crystal  symmetry  case  functional  surface energy σ [J m⁻²]
Cs6Pb5InBr18  P1  (210) surface  r2SCAN+rVV10  0.2